compound, space group, case, theory, remark, result
Ta2O5, Cmmm, "Y substituting for Ta, 1 in 8", r2SCAN, -, lattice parameter along the a axis 3.881 Å; lattice constant b 13.19 Å; unit-cell edge length c 3.881 Å; average distance from the impurity site to the 6 nearest atoms 2.227 Å; volume change per atom 2.596 %
Zr6PS9Te2, -, "sheet, far pair", r2SCAN, doubtful, EA 4.96 eV
In6As5Sb, P-4m2, -, HSE06, -, calculated widest band gap in the vicinity of the Fermi level 0.308 eV; calculated HOMO-LUMO gap 0.308 eV
NiPd7Cu4Sn4, P-43m, -, SCAN+rVV10, -, D(E) averaged from about 0.4 eV below to about 0.4 eV above EF 0.417 states/eV per atom
Sr2Ag2Ga, C2/c, "(100) surface, 15.0 Å film", PBEsol, -, E_vac − EF 2.47 eV
Ba3Zn4Si4, Immm, "neutral native Zn interstitial, 33-atom cell", r2SCAN, -, D(E) averaged from about 0.4 eV below to about 0.4 eV above EF 0.272 states/eV per atom
Ba5Ag, P4/mmm, "(110) surface, 11.7 Å film", HSE06, doubtful: it includes the strain energy of another functional's geometry, surface energy σ 0.29 J/m^2
MoSSe, Pmmn, "two-dimensional (2D) nanosheet, 4 layers", MACE-MPA-0+D3(BJ) (machine-learned potential), -, cleaving energy 0.56 J/m^2